rhombohedral BaBi2Al2O7 (space group R32) / DFT-PBEsol (remark: doubtful) / direction-averaged hole mass m_h (harmonic mean) 1.635 m0
cubic Ba2LaSbO6 (space group Fm-3m) / PBEsol+SOC (remark: doubtful) / direction-averaged hole mass m_h (harmonic mean) 1.659 m0
Cd3Mg2Te5 (space group R3m), +2.4% biaxial strain in the (0001) plane, other dimensions held / LAK / direction-averaged hole mass m_h (harmonic mean) 0.337 m0
W3S2Se4 (space group P3m1), +0.5% uniaxial strain along [11-20] / HLE16 / direction-averaged hole mass m_h (harmonic mean) 0.815 m0
orthorhombic Pb2ZrTiO6 (PZT 50/50) (space group Pmm2), (001) in-plane biaxial strain of +0.75% / DFT-PBEsol (remark: doubtful) / direction-averaged hole mass m_h (harmonic mean) 0.528 m0
orthorhombic Sc2PSbO8 (space group Cmmm) / mTASK / direction-averaged hole mass m_h (harmonic mean) 2.093 m0
tetragonal Ti2RuNiBi2 (space group I-42d) / DFT-PBEsol / direction-averaged hole mass m_h (harmonic mean) 0.717 m0
monoclinic Be2Zn2TeS3 (space group Cm) / LDA+U (remark: doubtful) / direction-averaged hole mass m_h (harmonic mean) 0.354 m0
K2BaMnV2O8 (space group P-3m1), +2% biaxial strain in the (11-20) plane / EV93 (remark: doubtful) / direction-averaged hole mass m_h (harmonic mean) 8.647 m0
SnCdSeTe (space group P63mc), on the lattice of SnZnSeTe / AK13 / direction-averaged hole mass m_h (harmonic mean) 0.450 m0
wurtzite zinc selenide, under uniaxial strain of +3% in the [11-20] direction, other dimensions fixed / SOGGA11 / direction-averaged hole mass m_h (harmonic mean) 0.309 m0 / energy relative to the unstrained structure 4.938 meV atom⁻¹ / uniaxial stress (+ tensile, − compressive) 2.488 GPa [expt.: unstrained ZnSe (zincblende, F-43m): hole mass = 0.6 m_e (300 K)]
trigonal Mg2SiS4 (space group P-3m1), -1% [11-20] uniaxial strain / DFT-PBEsol / direction-averaged hole mass m_h (harmonic mean) 1.427 m0 / energy relative to the unstrained structure 0.382 meV atom⁻¹ / uniaxial stress (+ tensile, − compressive) -0.604 GPa
rhombohedral InAsF6 (space group R-3) / DFT-PBEsol / direction-averaged hole mass m_h (harmonic mean) 3.186 m0
rhombohedral FrCrS2 (space group R-3m) / DFT-r2SCAN / direction-averaged hole mass m_h (harmonic mean) 1.029 m0 / VRH shear modulus G 36.15 GPa / VRH-averaged elastic modulus E 89.41 GPa / C11 113.3 GPa / C12 29.02 GPa / C13 27.65 GPa
monoclinic Si3CO8 (space group C2) / DFT-HSE06 (remark: doubtful) / direction-averaged hole mass m_h (harmonic mean) 4.330 m0
KGaSe2 (space group I-42d), on the lattice of KInSe2 / vdW-DF3-opt1 (remark: doubtful: it relaxed to a cell whose proportions differ from the given one's by over 8%) / direction-averaged hole mass m_h (harmonic mean) 0.544 m0